DFT results

Compound  Space group  Case  Method  Remark  Formation energy [eV]
GeBiSbS4  R3m  neutral antimony on the germanium site (SbGe), 28-atom supercell, referenced to the pure elements  LDA  doubtful: it includes the strain energy of another functional's geometry  0.00
Ga2CS  R3m  neutral gallium monovacancy (VGa) (3-fold site), 28-atom supercell, referenced to the pure elements  PBEsol  -  5.14
GeSi3O8  Cmmm  neutral oxygen monovacancy (VO) (site 2 of 3), 24-atom supercell, referenced to the pure elements  SevenNet-l3i5 (machine-learned potential)  -  4.99
Nb3MoS4Se4  Pm  neutral Se vacancy (site 1 of 4), 24-atom cell, from the pure elements  PET-OMat-S (machine-learned potential)  doubtful: it includes the strain energy of another functional's geometry  2.64
MgAg6Zn  P4/mmm  neutral zinc on the magnesium site (ZnMg), 32-atom supercell, referenced to the pure elements  PBEsol  -  0.57
Ta2Si  I4/mcm  neutral Ta-on-Si antisite, 24-atom cell, Ta-rich  PBE  -  2.23
Ge2Si3  P-1  neutral copper interstitial (Cu_i), germanium-rich, 30 atoms/cell  PBEsol  -  1.49
Ni2Si  Pnma  neutral Si-on-Ni antisite (site 1 of 2), 24-atom cell, Ni-rich  vdW-DF-cx  doubtful: it includes the strain energy of another functional's geometry  3.28
BaPbS2O8  Pmc21  neutral O vacancy (site 6 of 6), 24-atom cell, from the pure elements  SCAN  doubtful: it includes the strain energy of another functional's geometry  2.99
InGaAl2Sb4  Pm  neutral Sb-on-Ga antisite, 32-atom cell, from the pure elements  PBE  doubtful: it includes the strain energy of another functional's geometry  1.79
Ba2CuO2Te  P4/mmm  neutral oxygen monovacancy (VO), 24-atom supercell, referenced to the pure elements  PBE+D3(BJ)  doubtful: it includes the strain energy of another functional's geometry  2.87
arsenic triselenide (As2Se3)  -  neutral selenium monovacancy (VSe) (site 1 of 3) in a sheet, arsenic-rich, 30 atoms/cell  PET-OMat-S (machine-learned potential)  -  0.90